Simulation summary

Th7Ir3 in P63mc by DFT (r2SCAN) -> spectral width of the indefinite-permittivity range 0.00 eV, absorptive part ε_2 of the interband dielectric function averaged from 800 to 2500 nm 78
Mn3Ni4Al in No. 139 by DFT (r2SCAN) -> spectral width of the indefinite-permittivity range 0.00 eV, absorptive part ε_2 of the interband dielectric function averaged from 800 to 2500 nm 15